Computed values

Crystal & Symmetry & System & Method & Remark & Result \\
\hline
cadmium diiodide & P2$_{1}$/c & (100) face & r2SCAN+rVV10 & - & ionization energy 6.58 eV \\
BiErNi & F$\bar{4}$3m & - & LDA & 4f moments left out & net magnetic moment μ 0.00 μ_B/atom \\